First-principles data

At the DFT (PBE) level, ZrHfPb₂O₆ [P4/mmm] shows a calculated electronic band gap of 2.36 eV.
According to HSE06 hybrid DFT, SiSSe [P3m1] has a calculated electronic band gap of 1.36 eV.